Simulation summary

| formula | symmetry | case | functional | result |
|---|---|---|---|---|
| Ta-W-Mo compound Ta₃WMo₂ | Amm2 | (010) facet, slab thickness = 8.0 Å | r2SCAN | workfunction 3.88 eV |
| sodium lithium sulfide NaLiS₃ | Cmc2₁ | - | PBEsol | calculated Eg 0.90 eV |